First-principles data

BaPdTe (10-11) in P63/mmc, top layer half a plane of Ba, then Pd / r2SCAN+rVV10 / change in distance of the outermost Ba atoms from the slab midplane on relaxation -0.34 Å
SrMgGa3 (001) in I-4m2, top layer half a plane of Sr, then Ga / DFT (r2SCAN) / change in distance of the outermost Sr atoms from the slab midplane on relaxation -0.15 Å
G-La2Si2O7 in P21/c, (10-2) surface, ending in La over 2 O / DFT (r2SCAN) / change in distance of the outermost La atoms from the slab midplane on relaxation -0.45 Å
La4O4Se3 (100) in Amm2, top layer half a plane of LaOSe, then LaO / DFT (r2SCAN) / change in distance of the outermost La atoms from the slab midplane on relaxation -0.38 Å / change in distance of the outermost O atoms from the slab midplane on relaxation -0.33 Å / change in distance of the outermost Se atoms from the slab midplane on relaxation -0.06 Å
Sc8RhPd2 in C2/m, (010) surface, ending in Sc8RhPd2 over Sc8RhPd2 / DFT (r2SCAN) / change in distance of the outermost Rh atoms from the slab midplane on relaxation -0.45 Å / change in distance of the outermost Pd atoms from the slab midplane on relaxation -0.34 Å
CaY2S4 (100) in Pnma, top layer half a plane of S, then half a plane of S, Y, Ca, Y, S, S, S, S, Y, Ca, Y and 2 S / DFT (r2SCAN) / change in distance of the outermost S atoms from the slab midplane on relaxation -0.53 Å
BaGd2PdO5 (100) in P4/mbm, top layer Gd, then 2 O / DFT (r2SCAN) / change in distance of the outermost Gd atoms from the slab midplane on relaxation -0.27 Å
YScO2S (100) in P4mm, top layer half a plane of YO, then ScOS / DFT (r2SCAN) / change in distance of the outermost Y atoms from the slab midplane on relaxation -0.30 Å / change in distance of the outermost O atoms from the slab midplane on relaxation -0.02 Å
wurtzite CdS in P63mc, (10-10) surface, ending in CdS over CdS / r2SCAN+rVV10 / change in distance of the outermost Cd atoms from the slab midplane on relaxation -0.57 Å / change in distance of the outermost S atoms from the slab midplane on relaxation 0.19 Å
Eu2BiS4 in Pnma, (001) surface, ending in S over S and Eu / DFT (r2SCAN) / change in distance of the outermost S atoms from the slab midplane on relaxation 0.03 Å
ordered inverse spinel magnesium indium oxide (210) in P4122, top layer half a plane of Mg2O4, then MgIn3O4 / DFT (r2SCAN) / change in distance of the outermost Mg atoms from the slab midplane on relaxation -0.20 Å
Chevrel-phase SrMo6S8 (11-20), top layer S, then S / DFT (r2SCAN) / change in distance of the outermost S atoms from the slab midplane on relaxation 0.05 Å
Zr2CoP (001) in P21/m, top layer Zr, then P / DFT (r2SCAN) / change in distance of the outermost Zr atoms from the slab midplane on relaxation -0.31 Å
ullmannite-type IrSbS (110), top layer S, then Ir / DFT (r2SCAN) / change in distance of the outermost S atoms from the slab midplane on relaxation -0.05 Å
TaMoC in P4/nmm, (100) surface, ending in TaMoC over TaMoC / DFT (r2SCAN) / change in distance of the outermost Ta atoms from the slab midplane on relaxation -0.19 Å / change in distance of the outermost Mo atoms from the slab midplane on relaxation -0.01 Å / change in distance of the outermost C atoms from the slab midplane on relaxation -0.05 Å
B-type scandium oxide (20-1), top layer O, then O and 2 Sc / DFT (r2SCAN) / change in distance of the outermost O atoms from the slab midplane on relaxation -0.09 Å
CsHg (010) in P-1, top layer Cs, then Hg / DFT (r2SCAN) / change in distance of the outermost Cs atoms from the slab midplane on relaxation 0.01 Å
DyNi2Ge2 (103) in I4/mmm, top layer Ni, then Ge / DFT (r2SCAN) / change in distance of the outermost Ni atoms from the slab midplane on relaxation -0.45 Å
Ca5Sn2As6 (010) in Pbam, top layer Ca, then As / r2SCAN+rVV10 / change in distance of the outermost Ca atoms from the slab midplane on relaxation -0.04 Å
Mg2SeS (11-20) in P3m1, top layer Mg2SeS, then Mg2SeS / DFT (r2SCAN) / change in distance of the outermost S atoms from the slab midplane on relaxation -0.06 Å / change in distance of the outermost Se atoms from the slab midplane on relaxation 0.27 Å
distorted infinite-layer CaFeO2 (110), top layer half a plane of Fe, then O / r2SCAN+U / change in distance of the outermost Fe atoms from the slab midplane on relaxation -0.23 Å
Ga2AlVO6 in C2/c, (110) surface, ending in O over V / r2SCAN+U / change in distance of the outermost O atoms from the slab midplane on relaxation -0.03 Å
TcSbO2F8 (10-1) in P21/c, top layer O (out of OF2), then O, F (out of OF2), Tc (out of TcF), 2 F, F, 2 F, F (out of TcF), OF (out of OF2), Sb, O, Sb, 2 F (out of OF2) and TcF / r2SCAN+rVV10 / change in distance of the outermost O atoms from the slab midplane on relaxation -0.10 Å
Pd4Sb in I4/m, (121) surface, ending in Pd4Sb over Pd4Sb / DFT (r2SCAN) / change in distance of the outermost Sb atoms from the slab midplane on relaxation -0.04 Å
ZnGaON (110) in Pmc21, top layer ZnGaON, then ZnGaON / DFT (r2SCAN) / change in distance of the outermost O atoms from the slab midplane on relaxation -0.03 Å / change in distance of the outermost Zn atoms from the slab midplane on relaxation -0.15 Å / change in distance of the outermost Ga atoms from the slab midplane on relaxation -0.42 Å / change in distance of the outermost N atoms from the slab midplane on relaxation 0.12 Å
Zr3Al4C6 in R-3m, (0001) surface, ending in Al over C / DFT (r2SCAN) / change in distance of the outermost Al atoms from the slab midplane on relaxation -0.10 Å
Sr2Cu2CoO2S2 (001) in I4/mmm, top layer half a plane of Cu, then S / DFT (r2SCAN) / change in distance of the outermost Cu atoms from the slab midplane on relaxation -0.57 Å
PtSbS (210) in P213, top layer S, then S and 2 Pt / DFT (r2SCAN) / change in distance of the outermost S atoms from the slab midplane on relaxation -0.25 Å
Y2FeAl4Ge2 (001) in I4/mmm, top layer Y, then Ge / DFT (r2SCAN) / change in distance of the outermost Y atoms from the slab midplane on relaxation -0.14 Å
EuZnSi in P63/mmc, (10-12) surface, ending in ZnSi over 2 Eu / DFT (r2SCAN) / change in distance of the outermost Si atoms from the slab midplane on relaxation -0.24 Å / change in distance of the outermost Zn atoms from the slab midplane on relaxation -0.18 Å
L10 manganese aluminum (101), top layer MnAl, then MnAl / DFT (r2SCAN) / change in distance of the outermost Al atoms from the slab midplane on relaxation 0.12 Å / change in distance of the outermost Mn atoms from the slab midplane on relaxation 0.02 Å
TiAuGa2 (111) in P4/mmm, top layer TiAuGa2, then TiAuGa2 / DFT (r2SCAN) / change in distance of the outermost Au atoms from the slab midplane on relaxation 0.12 Å / change in distance of the outermost Ga atoms from the slab midplane on relaxation 0.18 Å / change in distance of the outermost Ti atoms from the slab midplane on relaxation -0.18 Å